DFT results

Ca2Pt3CuAl4 (space group C222), Ni substituting for Al (site 1 of 3), 1 in 12 / DFT (PBEsol) / density of states within about 0.4 eV of the Fermi level 0.508 states/eV per atom
LiRuO3 (space group R-3c), Na substituting for Li, 1 in 8 / HSEsol+SOC (remark: doubtful: a missing or small moment may come from starting with too little spin, or none) / density of states within about 0.4 eV of the Fermi level 0.301 states/eV per atom